Simulation summary

compound & symmetry & system & method & result \\
\hline
CaPd4P2 & P42/mnm & (001) surface, 3.7 Å film & GGA-PBEsol & average DOS within approximately ±0.2 eV of the Fermi level 0.538 states/eV per atom \\
Fe6Ga2B & P31m & neutral Fe-on-Ga antisite, 27-atom cell, from the pure elements & GGA-PBEsol & defect formation energy 1.14 eV \\